Crystal & Space group & System & Method & Remark & Result \\
\hline
trimolybdenum silicide (Mo3Si) & No. 223 & V_Si–S complex & RPBE on rescaled r2SCAN geometries & not checked against measurements & log10 of the vacancy concentration per host atom required to trap 50% of the S at 100 °C -85.2; log10 of the vacancy concentration per host atom required to trap 50% of the S at 400 °C -47.3; log10 of the vacancy concentration per host atom required to trap 50% of the S at 800 °C -29.7 \\
a shorted capacitor of polar (Pca21) Hf0.5Zr0.5O2 (001) on Ti-ended TiN(111) and under Ir(111) & - & 8 cation planes thick, ordered alloy, rock-salt TiN and fcc Ir strained to fit the film, abrupt single-domain model, polarization counted from cubic fluorite, polarized toward the top interface & RPBE on r2SCAN+rVV10 geometries & not checked against measurements; the top electrode is strained by up to 6.9% & out-of-plane internal field E_int in the film (positive if parallel to the polarization) 9.5 MV/cm \\
the reaction Mo(N(CH3)2)4* → Mo(CH3NCH2)(N(CH3)2)3* + H* on Si-terminated tetragonal MoSi2(112) precovered with 4.8 H per nm² & - & 1.65 nm² cell & harmonic transition-state theory on r2SCAN+rVV10//rev-vdW-DF2 & the same calculation in rev-vdW-DF2 missed its lab check on clean surfaces' barriers; the surface itself rearranges; any barrier to entering the layer is left out; may be too fast, as any rise to the separated fragments isn't counted & log₁₀ of the reaction probability per gas-surface collision at 300 °C, without blocking by the layer 0.0 \\
[Pb(C2H5O7P2)(H2O)3]⁻ anion in water & - & roughly square pyramidal, singlet, ligand bound by 2 phosphoryl O, protonated at alcohol O and phosphoryl O; ligand, in any protonation state: 1-hydroxyethane-1,1-diphosphonate & ωB97M-V/SMD//B3LYP-D4 with no outer waters & - & HOMO energy -9.496 eV; LUMO energy level (E_LUMO, potentially a diffuse state) 0.738 eV; gas-to-solution transfer energy (continuum solvent model) -432.7 kJ/mol; magnitude of the dipole moment with the center of mass as origin 25.99 D \\
hafnon (hafnium silicate) & - & complex of an O-site vacancy and a F-on-O substitution, charge 0, spin 1/2, about Cs symmetry, nucleus: Hf with 1 F at 2.06 Å and 7 O at 2.07 to 2.29 Å, 4.36 Å from the atom with the most spin & hybrid DFT (HSE06) & hardly checked against measurements for such a metal; this charge is never the stable one; the orbital term is left out, and may be large; the isotropic part lacks core polarization & A_iso(¹⁷⁷Hf) 17.7 MHz; ¹⁷⁷Hf anisotropic hyperfine parameter b (A∥ = a + 2b) 1.08 MHz \\
rutile titanium dioxide & - & Ru-on-Ti substitution, charge +2, spin 1, about C2 symmetry, nucleus: Ti with 6 O at 1.83 to 2.12 Å, 3.04 Å from the atom with the most spin, mean of 2 alike & PBEsol on HSE06 geometries & not checked against measurements & quadrupole coupling constant eQV_zz/h for titanium-47 -14.1 MHz \\
amorphous InGaZnO_x (In/Ga/Zn molar ratio 2/3/1) & - & O atom (bonded to 3 In; to 3 In and 1 Ga without the defect; 2.78 Å from the defect) at an O vacancy (charge +2; the missing O was bonded to 1 In and 2 Ga; nearest metals Ga at 1.9 Å, In at 2.0 Å, Ga at 2.2 Å, In at 2.9 Å and Ga at 3.6 Å) & HSE06 on r2SCAN geometries & such values missed their lab check; a learned potential made the glass; includes a lasting rearrangement of the glass & NQCC C_Q for ¹⁷O 3.77 MHz \\
tetragonal SrTiO3 & I4/mcm & Pt on Ti's site, charge -1, spin 1/2, about C1 symmetry, nucleus: Ti with 6 O at 1.79 to 2.03 Å, 3.93 Å from the atom with the most spin & r2SCAN on HSE06 geometries & hardly checked against measurements for such a metal; some of the distortion may be the host's own; in a test radical the isotropic part was over 25% off the all-electron value & isotropic HFCC of titanium-47 -10.3 MHz; dipolar hyperfine constant T for ⁴⁷Ti (A∥ = a_iso + 2T) -1.90 MHz \\
4H-silicon carbide & No. 186 & complex of the C self-interstitial and a vanadium-on-Si substitution, 4H polytype, charge +3, Cs symmetry, local vibrational mode: the 3rd highest of 4, mostly of atoms other than the defect's C, in a phonon gap & RPBE at r2SCAN's lattice & its lab check passed, but had no case like this & harmonic frequency 674 1/cm \\
amorphous HfO2 on amorphous InGaZnO4 & - & O atom (bonded to 2 Ga at 1.81 to 1.82 Å with an angle of 110°; 3.7 Å from the defect's centre; 4.4 Å into the amorphous InGaZnO4 from the interface) at a Ga vacancy with added 2 H (charge -1; 4.0 Å into the amorphous InGaZnO4 from the interface) in a stack & PBEsol ΔSCF on HSE06 geometries & atoms' shifts narrowly missed their lab check; one small model of the interface; includes a wider rearrangement of the stack; the passivant doesn't stay bonded at the defect & defect-induced shift in the O 1s binding energy of the same atom -0.70 eV; initial-state component of the O 1s CLS vs. the same atom in the defect-free cell -0.58 eV; final-state term of ΔE_B(O 1s) relative to the same atom in the defect-free model -0.12 eV \\
α-cristobalite SiO2(101) with 4.9 single silanols per nm² & - & band of the antisymmetric C-H stretch of CH3 bonded to Mo (one mode per cell) at the reacting site after the step O-MoCl4* + AlMe3 → O-MoMeCl3* + AlMe2Cl (earlier: MoCl5 binds at O-H and loses Cl as HCl), 1.6 nm² cell & DFT (PBEsol) & not checked against measurements; the product may have lower forms & IR band intensity per simulation cell (electric field along the surface normal) 0.0 km/mol \\
am-In2O3 & - & In atom (bonded to 5 O at 2.05 to 2.26 Å), defect-free, melt-quenched sample 5 & HSE06 on r2SCAN geometries & such values missed their lab check, which had only other elements; a learned potential made the glass & ¹¹⁵In NMR quadrupolar coupling parameter C_Q 219 MHz \\
reaction Ni(CH2CHCH2)(Cp)* → Ni(CH2CHCH)(Cp)* + H* on Ni/Si-terminated NiSi(010) (axes b < a < c) & - & - & harmonic transition-state theory on r2SCAN+rVV10//rev-vdW-DF2 & the same calculation in rev-vdW-DF2 missed its lab check on barriers & log10 of the forward rate coefficient in s⁻¹ at 200 °C 4.5; log10 of the forward rate coefficient in s⁻¹ at 300 °C 6.1; log10 of the forward rate coefficient in s⁻¹ at 400 °C 7.2; log10 of the fraction of gas-phase collisions with the surface that lead to reaction at 300 °C 0.0 \\
free-standing (101) slab of tetragonal (P42/nmc) ZrO2 with 6 cation layers & - & indexed on a 3.6 × 3.6 × 5.2 Å cell, with 2 H2O taken up on each face, doped with 1 Ge for Zr per 45 Å² cell, dopants in the outermost cation layer & r2SCAN+rVV10 & not checked against measurements; sensitive to the arrangement of H & E_vac offset change vs. undoped film (dopant-side face − far face) 0.34 eV \\
amorphous In-Ga-Zn oxide (In:Ga:Zn = 10:1:1) & - & O atom (bonded to 4 In; 3.46 Å from the defect) at an O vacancy (charge +2; the missing O was bonded to 2 In and 1 Zn; nearest metals Zn at 1.9 Å, In at 2.2 Å, In at 2.3 Å, In at 3.2 Å and In at 3.5 Å) & DFT (r2SCAN) & such values missed their lab check; a learned potential made the glass & NQCC C_Q for ¹⁷O 1.71 MHz; quadrupolar asymmetry parameter η_Q 0.45 \\
adsorbate-free Ru(0001) & - & gain peak (mostly the C-O stretch of O bonded to C and Cu) in the infrared difference spectrum (after less before, reacting groups only, field normal to the surface, 20 cm-1 line width) of the step Cu(acac)2 → Cu(acac)* + acac*, supercell cross-section 1.0 nm² & r2SCAN+rVV10 & such values missed their lab check in r2SCAN+rVV10; the product may have lower forms & harmonic vibrational frequency 1526 1/cm \\